DFT results

Compound, System, Functional, Remark, Result
gaseous SnCl4(OH2), name: aquatetrachlorotin, r2SCAN-D4//ωB97X-D3(BJ), not checked against measurements, vertical IP 10.57 eV; adiabatic ionisation potential (AIP) 10.06 eV; EA_v 1.17 eV; adiabatic EA with the anion optimized to a complex of weakly interacting fragments 2.63 eV; anion vertical detachment energy (anion consists of loosely bound fragments) 4.04 eV
"(Mg, Hf)-codoped wurtzite AlN (25% and 25% of cation sites, respectively) with alternating doped and undoped basal planes", "stress-free, Al24Mg12Hf12N48 cell, single domain", DFT (r2SCAN), not checked against measurements, second-order elastic constant C11 275 GPa; second-order elastic constant C12 117 GPa; second-order elastic constant C13 117 GPa; second-order elastic constant C33 201 GPa; second-order elastic constant C44 78 GPa
gaseous CHCl, name: chloromethylene, ωB97M-V//ωB97X-D3(BJ), a ground state's spin is unsure, positive-ion energy change on relaxing from the neutral's geometry -0.65 eV; anion relaxation energy (E_relaxed − E_neutral geometry) -0.27 eV
AlH(Me-amd) on Al/Sc-terminated Al3Sc(111), "Me-amd: N,N'-dimethylacetamidinate", RPBE//rev-vdW-DF2, the same calculation in rev-vdW-DF2 missed its lab check, "formation energy ΔE_f with respect to solid aluminum and gaseous CH4, NH3 and H2 4.01 eV"
reaction Ti(CH2)* → Ti* + CH2* on Si-terminated C49-TiSi2(021) (axes a < c < b), -, optB88-vdW//rev-vdW-DF2, the same calculation in rev-vdW-DF2 missed its lab check; the saddle has no imaginary mode on a rigid slab; an earlier saddle may be higher, reaction barrier measured from the adsorbed reactant 0.27 eV
Si (elemental silicon), "Fe interstitial, neutral, 2 unpaired electrons, 1e20 defects/cm³", HSE06 (partly with r2SCAN force constants) + T-matrix and Boltzmann transport, "the same calculation in r2SCAN missed its lab check; leaves out scattering by the defect's spin or reorientation; from a small supercell, whose images affect the defect strongly", average rate of phonon scattering by defects at 1 THz 0.11 ns⁻¹; average rate of phonon scattering by defects at 1.5 THz 0.70 ns⁻¹; average rate of phonon scattering by defects at 2 THz 2.9 ns⁻¹; average rate of phonon scattering by defects at 3 THz 37 ns⁻¹; average rate of phonon scattering by defects at 4 THz 83 ns⁻¹; average rate of phonon scattering by defects at 6 THz 100 ns⁻¹
gas-phase dissociative ionization e⁻ + MgCl(SMe) → Mg(SMe) + Cl⁺ + 2 e⁻, -, CCSD(T)//ωB97X-D3(BJ), not checked against measurements, 0 K thermochemical threshold energy 17.68 eV
1L-SnTe in the SnS-type phase, "at +1% biaxial strain, in a form with no polar shift, on the polar form's lattice", HSE06 on r2SCAN+rVV10 geometries, not checked against measurements, total energy with respect to the polar structure 30.95 meV per 4-atom cell